W2TaN3 (P-6m2) by PBEsol => average DOS within approximately ±0.2 eV of the Fermi level 0.444 states/eV per atom
Ag3Co (Imm2) by WC => average DOS within approximately ±0.2 eV of the Fermi level 1.041 states/eV per atom, average band velocity magnitude at E_F 2.571 10⁵ m/s, spin polarization P close to the Fermi level -71.88 %, largest on-site spin moment 1.735 μB
ZrWC2 (P-6m2), +2.4% biaxial strain in the (0001) plane, other dimensions held by PBEsol => average DOS within approximately ±0.2 eV of the Fermi level 0.664 states/eV per atom, average band velocity magnitude at E_F 2.927 10⁵ m/s, strain energy E_s 24.81 meV/atom, mean biaxial stress (tension positive) 14.10 GPa
Rh2Cu (I4/mcm), +1.5% biaxial strain in the (100) plane, other dimensions held by WC => average DOS within approximately ±0.2 eV of the Fermi level 1.488 states/eV per atom, spin polarization P close to the Fermi level -11.56 %, largest on-site spin moment 0.793 μB